Relaxed structures from a DFT study of an O vacancy near the interface of amorphous Al2O3 on β-Ga2O3(-201)

They can include metastable forms and reference structures, such as a clean host or a free molecule. Learned potentials proposed many of the starting structures, and made any amorphous part.

A periodic cell (Al48Ga60O161), relaxed in HSE06:
269
Lattice="10.5862 0 0 0.3246 10.5813 0 0 0 25.3893" pbc="T T T"
Al 0.451 9.925 0.022
Ga 5.959 8.68 0.112
Ga 3.664 6.656 0.214
Ga 9.866 2.244 0.347
Ga 7.824 0.138 0.42
Ga 1.676 4.232 0.426
O 3.363 4.851 0.811
O 5.438 6.939 0.768
O 7.594 9.072 1.024
O 0.978 2.664 1.066
O 0.385 5.509 1.06
O 4.751 9.952 1.104
O 9.586 0.459 1.166
O 3.872 1.904 1.241
O 6.198 4.011 1.159
O 8.383 6.129 1.165
O 6.646 1.43 1.263
O 2.605 7.687 1.292
O 10.481 8.487 1.314
O 1.837 10.422 1.316
O 8.809 3.38 1.409
Ga 6.446 5.887 2.01
Ga 4.329 3.762 2.079
Ga 2.067 1.602 2.227
Ga 1.032 7.187 2.249
Ga 8.682 8.025 2.182
Ga 3.207 9.275 2.165
Ga 5.061 0.792 2.417
Ga 7.264 2.899 2.479
Ga 9.375 4.944 2.473
Ga 10.838 10.108 2.624
O 4.927 5.314 3.111
O 7.108 7.364 3.142
O 2.751 3.215 3.151
O 3.309 0.387 3.301
O 5.5 2.524 3.335
O 9.89 6.714 3.26
O 7.664 4.634 3.36
O 2.07 6.029 3.429
O 4.285 8.185 3.418
O 1.479 8.833 3.412
O 9.247 9.455 3.442
O 0.613 1.081 3.474
O 6.451 10.255 3.509
O 8.321 1.765 3.6
O 10.518 3.927 3.567
Ga 3.78 6.496 3.956
Ga 5.983 8.536 4.014
Ga 1.653 4.358 4.069
Ga 7.788 0.103 4.158
Ga 10.003 2.266 4.152
Ga 9.765 6.879 5.136
Ga 3.204 0.518 5.16
Ga 5.388 2.645 5.197
Ga 7.57 4.766 5.211
Ga 1.39 8.954 5.254
O 4.905 0.957 5.715
O 7.084 3.08 5.75
O 9.275 5.204 5.724
O 0.861 7.276 5.738
O 3.077 9.429 5.748
O 1.507 4.483 5.935
O 3.679 6.6 5.864
O 5.875 8.704 5.898
O 7.697 0.256 5.999
O 2.077 1.71 5.977
O 9.883 2.389 6
O 4.24 3.836 5.955
O 6.425 5.956 5.959
O 8.625 8.052 5.959
O 10.808 10.164 5.996
Ga 4.864 5.383 6.949
Ga 4.11 8.353 6.945
Ga 0.515 1.136 6.994
Ga 8.116 2.031 7.019
Ga 2.691 3.252 6.98
Ga 10.3 4.145 6.991
Ga 1.911 6.234 6.958
Ga 7.065 7.49 6.963
Ga 9.244 9.59 6.993
Ga 6.266 10.486 6.979
O 2.533 7.787 7.949
O 9.326 0.786 8.011
O 6.553 1.453 8.003
O 0.93 2.908 8.001
O 8.737 3.581 8.008
O 3.116 5.029 7.991
O 0.356 5.667 7.997
O 5.287 7.13 7.981
O 7.469 9.235 7.996
O 4.722 9.899 7.973
O 1.556 0.067 8.227
O 3.736 2.193 8.218
O 5.906 4.323 8.219
O 8.098 6.427 8.22
O 10.285 8.526 8.226
Ga 3.253 0.509 8.771
Ga 5.415 2.651 8.798
Ga 7.588 4.767 8.809
Ga 9.79 6.853 8.796
Ga 1.395 8.964 8.779
Ga 9.218 0.919 9.87
Ga 0.813 3.049 9.862
Ga 3.003 5.157 9.863
Ga 5.193 7.257 9.852
Ga 7.37 9.368 9.862
O 0.329 1.364 10.412
O 2.514 3.474 10.409
O 4.694 5.59 10.433
O 6.884 7.689 10.421
O 9.062 9.816 10.413
O 3.147 0.639 10.633
O 10.241 4.241 10.642
O 4.03 8.444 10.625
O 1.281 9.092 10.638
O 6.212 10.574 10.626
O 8.064 2.117 10.651
O 5.319 2.776 10.663
O 7.495 4.897 10.676
O 1.857 6.342 10.677
O 9.693 6.992 10.662
Ga 1.378 0.287 11.635
Ga 4.665 9.985 11.634
Ga 6.502 1.535 11.655
Ga 3.557 2.42 11.673
Ga 8.688 3.669 11.667
Ga 5.721 4.541 11.717
Ga 0.278 5.774 11.688
Ga 7.909 6.64 11.718
Ga 2.483 7.879 11.671
Ga 10.109 8.745 11.666
O 2.004 1.824 12.637
O 8.543 8.195 12.647
O 10.723 10.303 12.622
O 4.755 1.187 12.726
O 4.148 3.973 12.671
O 6.338 6.08 12.697
O 2.895 9.618 12.676
O 7.54 0.46 12.843
O 6.952 3.32 12.755
O 9.137 5.425 12.778
O 0.705 7.547 12.79
O 5.7 8.918 12.844
O 9.732 2.598 12.851
O 1.317 4.691 12.856
O 3.494 6.862 12.963
Ga 9.237 0.915 13.348
Ga 0.843 3.015 13.393
Ga 7.384 9.363 13.411
Ga 2.982 5.17 13.451
Ga 5.195 7.276 13.498
Al 2.816 9.735 14.446
Al 4.702 1.229 14.532
Al 6.916 3.408 14.555
Al 9.154 5.522 14.604
Al 0.58 7.653 14.605
O 4.466 10.174 14.945
O 6.329 1.783 15.004
O 1.328 0.263 15.144
O 8.571 3.895 15.112
O 0.209 5.985 15.12
O 9.115 0.997 15.187
O 0.777 2.923 15.223
O 2.177 8.248 15.177
O 7.282 9.532 15.248
O 5.724 4.552 15.288
O 2.897 5.06 15.258
O 8.037 6.739 15.264
O 5.376 7.4 15.332
O 3.579 2.336 15.39
O 10.013 8.782 15.389
Al 1.897 1.728 16.006
Al 6.495 6.118 16.03
Al 7.331 0.672 16.102
Al 4.106 3.949 16.102
Al 9.681 2.732 16.21
Al 5.573 9.084 16.163
Al 10.544 10.371 16.154
Al 1.391 5.167 16.449
Al 8.477 8.34 16.419
Al 2.337 8.317 16.99
O 5.637 0.172 17.056
O 0.122 1.384 17.117
O 7.989 2.201 17.085
O 10.526 4.166 17.191
O 8.733 10.189 17.23
O 3.948 9.063 17.26
O 2.763 4.215 17.428
O 1.487 6.79 17.358
O 6.757 8.199 17.35
O 1.052 9.483 17.443
O 2.615 1.055 17.553
O 5.242 3.616 17.744
O 9.264 7.201 17.687
Al 4.09 0.138 17.915
Al 7.956 5.99 18.131
Al 6.985 3.19 18.18
Al 1.084 0.442 18.278
Al 0.251 7.392 18.673
Al 7.796 0.442 18.813
Al 3.877 4.135 18.757
O 8.322 4.304 18.787
Al 10.122 4.157 18.891
Al 6.596 8.265 19.119
O 6.615 1.798 19.23
O 10.655 5.747 19.557
O 2.108 7.917 19.629
O 4.337 0.433 19.673
O 4.176 5.572 19.7
O 7.41 6.763 19.661
O 4.901 8.338 19.724
O 7.543 9.588 19.732
O 1.143 0.194 19.949
O 9.119 0.662 19.895
O 0.369 2.916 19.857
O 10.295 8.581 19.907
O 3.455 2.935 19.985
Al 3.592 7.178 20.147
Al 5.172 2.027 20.307
Al 1.882 3.079 20.781
Al 1.221 9.106 20.821
Al 4.388 9.702 20.801
Al 10.489 1.274 20.899
Al 9.052 9.578 20.875
O 5.782 3.685 20.968
Al 0.294 5.807 21.298
Al 7.963 6.47 21.328
Al 5.021 5.287 21.354
O 1.647 4.659 21.652
O 9.202 5.201 21.798
O 4.077 6.853 21.827
O 2.891 9.424 21.768
O 1.529 1.841 21.933
O 8.632 7.993 21.894
O 10.584 10.226 21.913
O 5.375 1.45 21.995
O 0.88 7.301 21.997
O 6.401 6.229 22.059
O 5.518 9.308 22.087
O 9.453 2.188 22.238
O 8.129 10.502 22.338
Al 6.144 0.044 22.758
Al 5.582 3.114 22.773
O 4.274 4.394 22.768
Al 5.475 7.634 22.823
Al 8.86 3.72 22.897
Al 9.247 0.626 23.216
Al 2.629 4.754 23.153
O 7.166 3.677 23.492
Al 8.613 8.283 23.641
Al 3.089 9.4 23.556
Al 1.712 1.716 23.656
Al 0.962 7.358 23.725
O 6.906 7.964 23.976
O 3.031 0.528 24.091
O 2.035 3.404 24.133
O 2.18 6.122 24.207
O 9.848 7.032 24.229
O 4.256 8.155 24.19
O 0.222 1.017 24.349
O 1.515 8.936 24.261
O 5.251 2.403 24.417
O 9.721 4.148 24.397
O 9.407 9.708 24.398
O 6.173 10.486 24.506
O 8.246 1.656 24.681
Al 4.465 0.958 25.148
Al 6.801 2.858 25.153
Al 9.568 5.653 25.292

A periodic cell (Al96Ga120O323, charge +2), relaxed in HSE06:
539
Lattice="10.9108 10.5813 0 -10.2616 10.5813 0 0 0 25.3893" pbc="T T T"
Al 0.453 9.936 0.025
Al 0.775 20.514 0.028
Ga -4.614 8.679 0.13
Ga 5.951 8.693 0.121
Ga 3.66 6.657 0.23
Ga 3.996 17.242 0.213
Ga -0.395 12.839 0.35
Ga -0.717 2.257 0.356
Ga 1.679 4.233 0.446
Ga -2.433 10.728 0.43
Ga 8.151 10.734 0.428
Ga 1.996 14.833 0.392
O 3.365 4.854 0.824
O -5.144 6.946 0.777
O 5.432 6.948 0.774
O 3.687 15.44 0.786
O -2.982 9.078 1.03
O 7.597 9.08 1.019
O 1.311 13.261 1.046
O 0.98 2.667 1.083
O 0.392 5.513 1.072
O -5.833 9.951 1.106
O 4.751 9.961 1.102
O 6.527 14.598 1.147
O 0.709 16.102 1.058
O -2.199 6.135 1.171
O -0.674 11.054 1.17
O 9.91 11.051 1.174
O -6.389 12.485 1.25
O 4.199 12.498 1.23
O -4.068 14.597 1.17
O -1.887 16.714 1.171
O 2.602 7.696 1.296
O -0.104 8.498 1.317
O -8.75 10.423 1.317
O 1.837 10.434 1.314
O -3.615 12.018 1.266
O 6.968 12.019 1.254
O 2.926 18.271 1.28
O 0.213 19.075 1.313
O -1.767 3.386 1.426
O -1.455 13.967 1.416
Ga -4.134 5.889 2.012
Ga -3.821 16.476 2.014
Ga -5.931 14.347 2.091
Ga 4.651 14.351 2.064
Ga -1.899 8.029 2.189
Ga -7.383 9.274 2.163
Ga 3.204 9.286 2.164
Ga -8.193 12.183 2.236
Ga 2.389 12.197 2.217
Ga 1.353 17.769 2.237
Ga -1.583 18.614 2.185
Ga 1.031 7.195 2.253
Ga -5.205 11.379 2.424
Ga 5.384 11.383 2.41
Ga -1.209 4.948 2.482
Ga -3 13.487 2.487
Ga 7.588 13.485 2.471
Ga -0.894 15.532 2.479
Ga 0.252 10.119 2.625
Ga 0.574 20.692 2.627
O 4.928 5.321 3.122
O -3.476 7.369 3.143
O 7.105 7.371 3.146
O 3.075 13.804 3.142
O 5.248 15.897 3.099
O 2.755 3.217 3.163
O -0.694 6.72 3.264
O -6.955 10.968 3.303
O 3.631 10.978 3.292
O -4.763 13.11 3.343
O 5.824 13.11 3.326
O -0.377 17.3 3.261
O -2.926 4.641 3.357
O 2.068 6.037 3.439
O -6.306 8.19 3.415
O 4.279 8.196 3.424
O 1.478 8.843 3.411
O -1.338 9.463 3.445
O 9.245 9.456 3.449
O -2.601 15.221 3.37
O 2.39 16.618 3.424
O 1.802 19.414 3.407
O 0.615 1.079 3.483
O -4.139 10.261 3.51
O 6.447 10.263 3.508
O 0.936 11.676 3.471
O -0.067 3.934 3.581
O -1.948 12.356 3.61
O 8.641 12.352 3.603
O 0.25 14.518 3.571
Ga 4.102 17.079 3.945
Ga 3.778 6.505 3.958
Ga -4.607 8.539 4.006
Ga 5.978 8.546 4.012
Ga -0.585 2.268 4.148
Ga 1.655 4.364 4.073
Ga -0.264 12.856 4.149
Ga 1.976 14.946 4.058
Ga -2.477 10.69 4.155
Ga 8.109 10.69 4.156
Ga -0.821 6.88 5.136
Ga 3.521 11.108 5.147
Ga -0.5 17.462 5.132
Ga -3.017 4.765 5.205
Ga 1.383 8.96 5.248
Ga -7.063 11.1 5.158
Ga -4.878 13.228 5.199
Ga 5.711 13.227 5.185
Ga -2.697 15.35 5.215
Ga 1.712 19.534 5.245
O -1.314 5.207 5.727
O 0.858 7.285 5.746
O 3.068 9.441 5.749
O -5.366 11.543 5.722
O 5.221 11.542 5.715
O 7.405 13.663 5.748
O -0.997 15.795 5.741
O 1.177 17.862 5.743
O -7.517 9.433 5.751
O -3.19 13.671 5.77
O 1.514 4.489 5.944
O -4.164 5.959 5.946
O 3.681 6.605 5.873
O -1.968 8.055 5.95
O -4.718 8.709 5.892
O 5.871 8.703 5.902
O 4.561 14.421 5.94
O 1.823 15.073 5.929
O 3.999 17.185 5.856
O -0.704 2.386 6.001
O 0.211 10.171 5.99
O -2.575 10.844 5.998
O 8.017 10.829 6.002
O -8.185 12.29 5.984
O 2.392 12.299 5.97
O -0.395 12.984 6.003
O -6.017 14.416 5.977
O -3.835 16.534 5.986
O -1.638 18.625 5.976
O 0.545 20.738 6.002
Ga -3.527 7.49 6.945
Ga -6.48 8.351 6.932
Ga 4.105 8.356 6.931
Ga 5.186 15.966 6.928
Ga 2.232 16.816 6.948
Ga 0.512 1.134 6.986
Ga 2.687 3.251 6.981
Ga -0.289 4.145 6.987
Ga 4.86 5.383 6.957
Ga 1.91 6.237 6.961
Ga 7.064 7.491 6.968
Ga -1.356 9.594 6.974
Ga 9.242 9.588 6.991
Ga -4.327 10.485 6.97
Ga 6.261 10.486 6.974
Ga 0.825 11.73 6.975
Ga -2.156 12.619 7.023
Ga 8.438 12.612 7.011
Ga 3.01 13.845 6.957
Ga 0.027 14.733 6.993
O 2.532 7.795 7.949
O 2.857 18.364 7.949
O 0.931 2.909 8.002
O -1.85 3.578 8.006
O 3.126 5.039 8.012
O 0.353 5.669 7.994
O -5.303 7.129 7.966
O 5.285 7.132 7.992
O -3.124 9.235 7.984
O 7.459 9.222 8.009
O -5.867 9.895 7.973
O 4.713 9.9 7.968
O -0.949 11.375 8.006
O 9.646 11.359 8.01
O -3.715 12.032 8.011
O 6.873 12.036 7.99
O 1.24 13.497 7.994
O -1.538 14.172 8.038
O 3.436 15.612 7.979
O 0.677 16.248 8.007
O -2.498 6.432 8.213
O -0.323 8.535 8.219
O -8.715 10.651 8.234
O 1.858 10.666 8.212
O -6.535 12.78 8.233
O 4.05 12.794 8.204
O 6.224 14.912 8.208
O 0.012 19.11 8.244
O -4.374 14.922 8.274
O -2.184 17.02 8.273
Ga 1.376 8.977 8.736
Ga 3.561 11.107 8.719
Ga -3.002 4.768 8.791
Ga -0.804 6.854 8.779
Ga -7.013 11.088 8.757
Ga -4.852 13.229 8.795
Ga 5.736 13.238 8.773
Ga -2.686 15.356 8.842
Ga -0.473 17.433 8.797
Ga 1.717 19.543 8.766
Ga -5.396 7.249 9.826
Ga 5.193 7.256 9.839
Ga -3.222 9.357 9.839
Ga 1.117 13.636 9.846
Ga 3.324 15.735 9.841
Ga 0.817 3.046 9.857
Ga 3.016 5.152 9.876
Ga 7.366 9.355 9.867
Ga -1.061 11.504 9.855
Ga 9.542 11.488 9.861
O 0.327 1.361 10.417
O 2.517 3.474 10.43
O -3.715 7.689 10.419
O -1.546 9.826 10.418
O 9.053 9.806 10.435
O 0.629 11.957 10.413
O 2.812 14.066 10.406
O 5.008 16.173 10.427
O 4.698 5.614 10.523
O 6.862 7.684 10.502
O -0.345 4.237 10.631
O 1.832 6.334 10.64
O -0.908 6.994 10.648
O -6.56 8.431 10.613
O 4.038 8.434 10.64
O 1.259 9.105 10.602
O -4.38 10.561 10.617
O 6.214 10.607 10.564
O -7.114 11.217 10.627
O 3.445 11.235 10.588
O 8.394 12.697 10.633
O 5.635 13.37 10.64
O 1.6 19.663 10.635
O -3.093 4.896 10.663
O -2.212 12.707 10.655
O -4.94 13.353 10.674
O -0.044 14.821 10.656
O 2.172 16.912 10.67
O -0.582 17.559 10.68
O -2.814 15.516 10.756
Ga 4.649 10.056 11.545
Ga -1.898 3.663 11.645
Ga 2.418 7.895 11.599
Ga -0.505 8.736 11.649
Ga -5.928 9.968 11.609
Ga -8.886 10.86 11.618
Ga 1.687 10.868 11.604
Ga -3.764 12.081 11.636
Ga 6.828 12.131 11.622
Ga 3.873 13.018 11.647
Ga 2.808 18.447 11.647
Ga 0.268 5.764 11.67
Ga -2.681 6.63 11.697
Ga -6.708 12.979 11.67
Ga -1.573 14.231 11.686
Ga -4.545 15.071 11.732
Ga 6.042 15.118 11.696
Ga 0.617 16.343 11.686
Ga -2.308 17.221 11.736
Ga -0.147 19.322 11.667
O -2.056 8.179 12.65
O 2.889 9.612 12.644
O 0.139 10.28 12.612
O 2.333 12.385 12.618
O 0.47 20.872 12.633
O -4.246 6.07 12.69
O 5.724 9.039 12.743
O -7.69 9.61 12.653
O -5.499 11.762 12.726
O 5.072 11.783 12.684
O -8.247 12.38 12.653
O 7.278 13.89 12.727
O -6.105 14.54 12.689
O 4.465 14.554 12.653
O -1.714 18.759 12.688
O -0.846 2.595 12.832
O -1.446 5.422 12.767
O 0.682 7.538 12.762
O -4.902 8.916 12.842
O 7.871 11.054 12.822
O -3.304 13.897 12.774
O -1.14 15.981 12.819
O 1.012 18.108 12.784
O 1.311 4.676 12.85
O 3.392 6.855 12.89
O -2.729 11.034 12.855
O -0.535 13.152 12.859
O 1.627 15.26 12.88
O 6.314 6.131 13.013
O 3.799 17.43 12.951
Ga 4.999 7.507 13.285
Ga -1.018 11.46 13.345
Ga 9.567 11.501 13.33
Ga 0.846 2.997 13.389
Ga 2.97 5.151 13.435
Ga -3.214 9.348 13.404
Ga 7.401 9.391 13.399
Ga 1.175 13.564 13.379
Ga -5.407 7.263 13.455
Ga 3.307 15.735 13.457
Al -7.766 9.732 14.411
Al 2.803 9.737 14.412
Al -5.563 11.779 14.525
Al 5.015 11.796 14.489
Al 7.246 13.966 14.524
Al -1.407 5.488 14.589
Al 0.592 7.627 14.576
Al -3.288 13.855 14.559
Al -1.028 15.994 14.642
Al 0.888 18.227 14.587
O 4.46 10.161 14.906
Al -3.839 16.698 14.911
O -6.122 10.153 14.951
O -3.928 12.283 15.032
O 6.645 12.343 14.974
O -1.998 3.869 15.072
O 0.237 5.958 15.107
O 5.34 7.477 15.128
O 2.193 8.229 15.135
O 1.633 10.807 15.145
O -1.658 14.377 15.114
O 0.566 16.557 15.147
O 2.508 18.811 15.118
O 0.792 2.877 15.22
O 2.95 5.06 15.246
O 7.295 9.486 15.239
O -8.933 10.791 15.178
O -1.149 11.522 15.19
O 9.442 11.576 15.171
O 1.091 13.441 15.204
O -4.472 15.063 15.224
O 6.028 15.106 15.213
O -2.532 6.661 15.323
O -5.22 7.359 15.301
O -3.305 9.467 15.25
O 3.24 15.624 15.267
O -2.212 17.131 15.343
O -0.567 8.724 15.39
O -6.658 12.896 15.409
O 3.88 12.884 15.351
O -0.262 19.349 15.39
Al -4.116 6.065 15.929
Al -8.352 12.27 16.015
Al 2.226 12.271 15.995
Al 10.51 10.37 16.136
Al -2.916 11.166 16.114
Al 7.639 11.282 16.113
Al -6.127 14.521 16.094
Al 4.423 14.471 16.099
Al -0.906 2.723 16.201
Al -4.979 9.021 16.16
Al 5.587 9.051 16.151
Al -0.039 10.309 16.162
Al -0.56 13.225 16.181
Al 1.427 5.156 16.445
Al -2.08 8.247 16.437
Al 8.433 8.368 16.449
Al 1.746 15.744 16.461
Al 2.375 8.294 16.942
Al 2.754 18.856 16.882
O 5.98 10.725 17.022
O 8.321 12.839 17.049
O 0.135 1.323 17.125
O -4.58 10.661 17.095
O 0.445 11.916 17.128
O -2.259 12.717 17.106
O 0.26 14.714 17.15
O -0.004 4.139 17.185
O -6.591 9.007 17.24
O 3.982 9.036 17.23
O -1.838 10.114 17.232
O 8.734 10.218 17.222
O 1.556 6.765 17.344
O -3.818 8.028 17.334
O 6.767 8.127 17.336
O 2.818 4.192 17.418
O -3.629 5.229 17.396
O 1.073 9.428 17.443
O 2.999 14.753 17.428
O 1.895 17.378 17.351
O -7.629 11.558 17.549
O 2.945 11.593 17.535
O 1.392 19.944 17.506
O -1.24 7.156 17.712
O 5.434 14.096 17.665
O -4.93 14.303 17.706
O -0.851 17.948 17.67
Al -6.142 10.659 17.935
Al 4.442 10.712 17.894
Al 7.32 13.979 18.077
Al -3.26 13.736 18.175
Al -9.16 10.987 18.3
Al 1.427 10.975 18.279
Al -2.35 5.918 18.369
Al 0.779 18.385 18.541
O -1.95 14.941 18.624
Al 3.936 4.15 18.75
Al 0.365 7.397 18.702
Al 4.149 14.684 18.727
Al -1.53 16.705 18.674
Al -2.465 10.986 18.81
Al 8.124 11.12 18.823
Al -0.136 14.567 18.825
Al -0.327 4.089 18.91
O -2.077 4.227 18.951
Al -3.973 8.202 19.113
Al 6.633 8.268 19.097
O -3.65 12.369 19.228
O 6.954 12.491 19.15
O 0.085 16.275 19.509
O 0.144 5.724 19.558
O 2.111 7.891 19.629
O 4.701 11.012 19.642
O 2.396 18.486 19.646
O 4.213 5.579 19.701
O -3.108 6.752 19.726
O -5.684 8.315 19.703
O 4.936 8.328 19.721
O -3.04 9.546 19.712
O 7.553 9.63 19.699
O -5.914 10.986 19.684
O 4.477 16.137 19.656
O -2.728 17.389 19.729
O 0.496 2.851 19.846
O 0.705 13.435 19.835
O -0.277 8.559 19.925
O -1.146 11.227 19.891
O 9.466 11.277 19.899
O 0.026 19.202 19.93
O -9.101 10.732 19.965
O 1.472 10.744 19.951
O -6.743 13.509 19.961
O 3.772 13.502 19.98
Al 3.904 17.741 20.118
Al 3.614 7.181 20.151
Al -5.075 12.597 20.328
Al 5.535 12.636 20.263
Al 1.966 3.059 20.809
Al 1.23 9.087 20.85
Al -6.193 9.673 20.812
Al 4.42 9.715 20.79
Al 2.212 13.637 20.777
Al -0.055 1.278 20.912
Al -1.532 9.555 20.888
Al 9.04 9.635 20.887
Al 0.232 11.817 20.909
O 6.11 14.289 20.945
Al 1.531 19.684 20.906
O -4.454 14.266 20.981
Al 0.324 5.802 21.31
Al 5.333 15.867 21.329
Al 0.554 16.398 21.256
Al 5.018 5.279 21.373
Al -2.612 6.467 21.408
Al -2.315 17.102 21.46
O 1.925 15.257 21.574
O 1.675 4.644 21.66
O -1.35 5.218 21.833
O -6.52 6.846 21.796
O 4.068 6.85 21.832
O -7.692 9.397 21.784
O 2.915 9.422 21.756
O -1.093 15.804 21.841
O 1.592 1.819 21.949
O -1.945 8 21.932
O -0.001 10.218 21.921
O 1.84 12.413 21.929
O -1.629 18.63 21.939
O 0.331 20.824 21.932
O 0.903 7.303 22.006
O -4.884 12.024 22.008
O 5.709 12.046 21.957
O 1.163 17.882 21.974
O -4.201 6.222 22.074
O 6.374 6.243 22.088
O -5.06 9.29 22.089
O 5.539 9.317 22.081
O -1.082 2.208 22.242
O -0.813 12.773 22.23
O -2.458 10.509 22.328
O 8.134 10.562 22.325
Al 5.902 13.706 22.747
O 4.562 14.965 22.721
O 4.271 4.376 22.767
Al -5.119 7.622 22.835
Al 5.45 7.655 22.841
Al -4.115 10.612 22.766
Al 6.471 10.652 22.751
Al -4.675 13.687 22.79
Al -1.709 3.724 22.906
Al -1.41 14.291 22.923
Al 2.919 15.351 23.102
Al 2.634 4.751 23.176
Al -1.024 11.213 23.224
Al 9.578 11.237 23.229
O -3.417 3.682 23.469
O -3.102 14.266 23.511
Al -7.502 9.389 23.577
Al 3.087 9.416 23.553
Al 1.728 1.713 23.679
Al 0.97 7.363 23.739
Al -1.97 8.283 23.679
Al 2.029 12.306 23.656
Al 1.262 17.935 23.714
Al -1.658 18.886 23.694
O -3.682 7.956 23.988
O 6.896 7.968 23.988
O -7.227 11.093 24.11
O 3.353 11.125 24.084
O 2.333 14.004 24.092
O 2.038 3.403 24.152
O 2.19 6.127 24.218
O -0.728 7.034 24.245
O -6.343 8.127 24.186
O 4.25 8.175 24.192
O 2.472 16.698 24.175
O -0.433 17.618 24.236
O 1.514 8.949 24.257
O 0.54 11.605 24.346
O 1.821 19.512 24.251
O 0.229 1.023 24.36
O -0.862 4.145 24.416
O -1.183 9.718 24.407
O 9.401 9.734 24.406
O -5.012 12.977 24.427
O 5.574 12.996 24.394
O -0.54 14.729 24.41
O -4.41 10.477 24.512
O 6.171 10.5 24.497
O -2.017 12.244 24.681
O 8.578 12.256 24.681
Al 4.79 11.554 25.137
Al 7.122 13.452 25.135
Al -5.793 11.528 25.161
Al -3.467 13.439 25.17
Al -1.011 5.654 25.305
Al -0.701 16.237 25.302
